{"formula": "HfO2", "sg": "Pca21", "case": "N(O)-Sr(Hf) complex, charge 0, spin 1/2, on the O site with 3 Hf at a mean 2.10 Å, about C1 symmetry, nucleus: Hf with 7 O at 2.02 to 2.34 Å, 2.97 Å from the atom with the most spin", "xc": "PBEsol on HSE06 geometries", "remark": "the electron may be partly the host's own", "net spin within the atom's Voronoi cell [electrons]": 0.011}
{"formula": "4H-SiC", "sg": "P63mc", "case": "Al(Si)-Be(Si) complex, 4H polytype, charge 0, spin 1/2, on the hexagonal site of Si and the quasi-cubic site of Si, about Cs symmetry, nucleus: C with 1 Be at 1.80 Å and 3 Si at 1.87 to 1.89 Å, 3.16 Å from the atom with the most spin", "xc": "HSE", "remark": "the ground state is unsure; may be spin-contaminated", "net spin within the atom's Voronoi cell [electrons]": 0.107, "spin-up minus spin-down s occupation in the atom's PAW sphere [electrons]": 0.005, "p-orbital spin population in the atom's PAW sphere [electrons]": 0.064}